First-principles data

When the etch step (*Si)2(*SiCl)CCl + Cl2(g) → (*Si)2CCl2 + *SiCl2 (Cl2 breaking the C-Si dimer bond; C in place of the reacting Si atom) on (2×1) Si(100) with one chlorine atom chemisorbed on each atom of the surface dimers (simulation cell of 1.18 nm²) is calculated with RPBE//r2SCAN+rVV10 (remark: not checked against measurements), the adsorption energy before reaction (negative if bound) is 0.12 eV and the reaction energy (from the separated reactants to the product) is 0.20 eV.

We ran rev-vdW-DF2//r2SCAN+rVV10 on the reaction O-SiH2(NHtBu)* + MeOH → O-SiH2(OMe)* + tBuNH2 (co-reactant's ligand exchange; following O-H* + SiH2(NHtBu)2 → O-SiH2(NHtBu)* + tBuNH2; the grafted Si is bonded to one O of the surface) on α-cristobalite SiO2(101) with 4.9 single silanols per nm² (1.63 nm² cell) (remark: not checked against measurements) and found that its adsorption energy before reaction (negative if bound) is -0.81 eV, its reaction energy (from the separated reactants to the separated products) is -0.11 eV and its reaction energy (from the separated reactants to the separated products, at the best site found) is -0.24 eV.

When the etch step *Ga + *NH2 + HF(g) → *Ga-F + NH3(g) (HF turning NH2 into NH3; once the site has reacted with 1 HF) on GaN(10-10) with each surface Ga terminated by one F and each surface N by one H (simulation cell of 0.99 nm²) is calculated with rev-vdW-DF2//r2SCAN+rVV10 (remark: not checked against measurements), the adsorption energy before reaction (negative if bound) is -0.55 eV, the reaction energy (from the separated reactants to the separated products) is -0.08 eV, the reaction energy (from the separated reactants to the separated products, at the best site found) is -0.43 eV and the reaction energy (from the separated reactants to the adsorbed products, before desorption) is -0.59 eV.

We ran ωB97M-V//r2SCAN+rVV10 on the reaction NH3(g) → NH2* + H* (dissociative adsorption; NH2 goes to the Ga atom and H to the As atom) at two bonded surface atoms (bare Ga and bare As) on clean (110)-oriented GaAs surface (A = 1.35 nm² per surface cell) (remark: not checked against measurements) and found that its adsorption energy before reaction (negative if bound) is -1.33 eV and its reaction energy (from the separated reactants to the product) is -0.21 eV.

We ran ωB97M-V//r2SCAN+rVV10 on the reaction O-H* + SiH(NMe2)3 → O-SiH(NMe2)2* + HNMe2 (first ligand exchange) on α-Al2O3(0001) carrying 5.1 terminal OH/nm² and 5.1 bridging OH/nm² (A = 1.37 nm² per surface cell) (remark: not checked against measurements) and found that its adsorption energy before reaction (negative if bound) is -1.07 eV, its reaction energy (from the separated reactants to the separated products) is -1.15 eV, its reaction energy (from the separated reactants to the separated products, at the best site found) is -1.26 eV, its reaction energy (from the separated reactants to the adsorbed products, before desorption) is -1.59 eV and its desorption energy of the gaseous product is 0.44 eV.

When the ligand transfer Cl* + Zn(C2H5)2 → C2H5* + ZnCl(C2H5), which hands C2H5 to a top La atom (originally bonded to 8 Cl) on LaCl3(10-10) slab (surface area of 1.96 nm² per cell) is calculated with RPBE//r2SCAN+rVV10 (remark: not checked against measurements), the adsorption energy before reaction (negative if bound) is 0.40 eV, the reaction energy (from the separated reactants to the separated products) is 1.17 eV, the reaction energy (from the separated reactants to the adsorbed products, before desorption) is 1.36 eV and the desorption energy of the gaseous product is -0.19 eV.

When the etch step (*Ge)3GeBr + H2O(g) → (*Ge)3Ge(OH) + HBr(g) (H2O replacing Br) on Ge(111) terminated with one Br per outermost Ge atom (surface area of 1.25 nm² per cell) is calculated with ωB97M-V//r2SCAN+rVV10 (remark: not checked against measurements), the adsorption energy before reaction (negative if bound) is -0.13 eV, the reaction energy (from the separated reactants to the separated products) is 0.74 eV, the reaction energy (from the separated reactants to the adsorbed products, before desorption) is 0.44 eV and the desorption energy of the gaseous product is 0.29 eV.

When the reaction H2O → OH* + H* (dissociative adsorption) on bare wurtzite ZnO(10-10) (in-plane supercell area of 1.34 nm²) is calculated with RPBE//r2SCAN+rVV10 (remark: not checked against measurements), the adsorption energy before reaction (negative if bound) is -0.73 eV and the reaction energy (from the separated reactants to the product) is -0.85 eV.

When the reaction O-Sn(NMe2)3* + H2O → O-Sn(NMe2)2(OH)* + HNMe2 (co-reactant's ligand exchange; following O-H* + Sn(NMe2)4 → O-Sn(NMe2)3* + HNMe2; the grafted Sn is bonded to two O of the surface) on hydroxylated monoclinic HfO2(-111) surface with terminal and bridging OH densities of 2.3 and 2.3 nm⁻², respectively (A = 1.31 nm² per surface cell) is calculated with r2SCAN+rVV10 (remark: not checked against measurements), the adsorption energy before reaction (negative if bound) is -1.37 eV, the reaction energy (from the separated reactants to the separated products) is -0.43 eV, the reaction energy (from the separated reactants to the adsorbed products, before desorption) is -0.86 eV and the desorption energy of the gaseous product is 0.44 eV.

We ran rev-vdW-DF2//r2SCAN+rVV10 on the reaction C2H2(g) → C2H2* (addition to dangling bonds; one C atom bonds to each site) at two top atoms that face each other across a trough (bare C and bare C) on (110) surface of diamond covered with hydrogen except at the reaction site (A = 1.07 nm² per surface cell) (remark: not checked against measurements) and found that its adsorption energy before reaction (negative if bound) is -0.25 eV and its reaction energy (from the separated reactants to the product) is -4.72 eV.

We ran rev-vdW-DF2//r2SCAN+rVV10 on the reaction NH3 → NH2* + H* (dissociative adsorption) on TiN(100) surface, no adsorbates or surface termination groups (A = 1.16 nm² per surface cell) (remark: not checked against measurements; its electronic state is in doubt) and found that its adsorption energy before reaction (negative if bound) is -0.86 eV, its reaction energy (from the separated reactants to the product) is 0.15 eV and its reaction energy (from the separated reactants to the product, at the best site found) is -0.10 eV.

When the reaction NH3(g) + H* → NH2* + H2(g) (exchange with a surface group; the two bonds swap partners) at a surface Si atom on H-terminated 4H-SiC(11-20) (in-plane supercell area of 1.07 nm²) is calculated with rev-vdW-DF2//r2SCAN+rVV10 (remark: not checked against measurements), the adsorption energy before reaction (negative if bound) is -0.18 eV, the reaction energy (from the separated reactants to the separated products) is -0.38 eV, the reaction energy (from the separated reactants to the adsorbed products, before desorption) is -0.44 eV and the desorption energy of the gaseous product is 0.06 eV.

When the reaction O-SnBr3* + H2O → O-SnBr2(OH)* + HBr (co-reactant's ligand exchange; following O-H* + SnBr4 → O-SnBr3* + HBr; the grafted Sn is bonded to one O and one OH of the surface) on hydroxylated rutile SnO2 (110) surface with terminal and bridging OH densities of 4.7 and 4.7 nm⁻² respectively (A = 1.29 nm² per surface cell) is calculated with rev-vdW-DF2//r2SCAN+rVV10 (remark: not checked against measurements; sensitive to the slab's thickness), the adsorption energy before reaction (negative if bound) is -0.64 eV, the reaction energy (from the separated reactants to the separated products) is 0.48 eV, the reaction energy (from the separated reactants to the adsorbed products, before desorption) is 0.22 eV and the desorption energy of the gaseous product is 0.27 eV.

We ran RPBE//r2SCAN+rVV10 on the etch step *NH + HF(g) → F (on 1 Al) + *NH-H (HF splitting its H-F bond) on AlN(10-10) terminated by one OH per top Al and one H per top N (surface area of 0.93 nm² per cell) (remark: not checked against measurements; the surface is metastable, as it has a lower form) and found that its adsorption energy before reaction (negative if bound) is -0.41 eV and its reaction energy (from the separated reactants to the product) is 1.49 eV.

We ran HSE06-D3(BJ)//r2SCAN+rVV10 on the reaction GeH4(g) → GeH3* + H* (dissociative adsorption; GeH3 goes to the N atom and H to the In atom) at two bonded surface atoms (bare In and bare N) on clean InN(11-20) (1.40 nm² cell) (remark: not checked against measurements) and found that its adsorption energy before reaction (negative if bound) is -0.60 eV and its reaction energy (from the separated reactants to the product) is -1.71 eV.

When the reaction N-H* + AlBr3 → N-AlBr2* + HBr (first ligand exchange) on (0001) surface of β-Si3N4 covered with NH2 (6.0 nm⁻²) and NH (6.0 nm⁻²) (in-plane supercell area of 1.50 nm²) is calculated with rev-vdW-DF2//r2SCAN+rVV10 (remark: not checked against measurements), the adsorption energy before reaction (negative if bound) is -2.19 eV, the reaction energy (from the separated reactants to the separated products) is -0.50 eV, the reaction energy (from the separated reactants to the separated products, at the best site found) is -0.71 eV, the reaction energy (from the separated reactants to the adsorbed products, before desorption) is -0.92 eV and the desorption energy of the gaseous product is 0.43 eV.

We ran rev-vdW-DF2//r2SCAN+rVV10 on the ligand transfer F* + B(NMe2)3 → NMe2* + BF(NMe2)2, which hands NMe2 to a top Li atom (originally bonded to 5 F) on LiF(100) slab (surface area of 1.18 nm² per cell) (remark: not checked against measurements) and found that its adsorption energy before reaction (negative if bound) is -0.43 eV and its reaction energy (from the separated reactants to the separated products, in the surface's lowest form found) is 2.28 eV.

When the reaction NH3(g) + CH3* → NH2* + CH4(g) (exchange with a surface group; the molecule's H atom bonds to the surface group's C atom, and the rest of the molecule stays on the surface) at a surface Ga atom on GaN(10-10), clean except for one Si in the nearest like top site not bonded to the site (neighbouring N atom carrying H, lateral cell area 1.32 nm²) is calculated with r2SCAN+rVV10 (remark: not checked against measurements), the adsorption energy before reaction (negative if bound) is -1.96 eV, the reaction energy (from the separated reactants to the separated products) is -1.04 eV, the reaction energy (from the separated reactants to the adsorbed products, before desorption) is -1.35 eV and the desorption energy of the gaseous product is 0.32 eV.

When the ligand transfer F* + SiCl4 → Cl* + SiFCl3, which hands Cl to a top Ga atom (originally bonded to 5 F; already with 1 Cl in place of as many F) on GaF3(01-12) at its fivefold site (2.01 nm² cell) is calculated with r2SCAN+rVV10 (remark: not checked against measurements), the adsorption energy before reaction (negative if bound) is -0.63 eV.